Task: estimate the r2SCAN+rVV10 result for a loss peak (mostly the antisymmetric deformation of CH3 bonded to Si) in the infrared difference spectrum (after less before, reacting groups only, field normal to the surface, 20 cm-1 line width) of the step O-SiMe3* + Si2Cl6 → O-Si(SiCl3)Cl2* + SiMe3Cl (earlier: SiMe3(NMe2) binds at O-H and loses NMe2 as HNMe2; SiCl3 = trichlorosilyl) on α-cristobalite SiO2(101) with 4.9 single silanols per nm² (1.6 nm² cell) (remark: such values missed their lab check in r2SCAN+rVV10; the product may have lower forms).
Answer: ν̃_harm 1464 cm⁻¹